Simulation summary

Crystal, Symmetry, Case, Method, Remark, Result
InAl3P2Sb2, R3m, "(11-20) surface, 8.4 Å film", r²SCAN, -, E_vac − E_VBM 5.4 eV
ScAgO2, No. 194, -, PBEsol, -, V/N 14 A^3/atom
(100) SrMgAg5 surface, No. 119, 7.2 Å film, HISS, doubtful, density of electronic states g(E) within roughly 0.2 eV on either side of the Fermi level 0.303 states/eV per atom
IrPdGe2, No. 31, -, SevenNet-l3i5 (machine-learned potential), -, E_f -0.4 eV atom⁻¹